Simulation summary

[SOGGA] Ir3Rh3Co10 intermetallic in C2, no. 5 (remark: doubtful: it includes the strain energy of another functional's geometry): Rh3Co5–Ir3Co5 mixing energy (I-4m2 endmembers as reference) = 1.849 meV per atom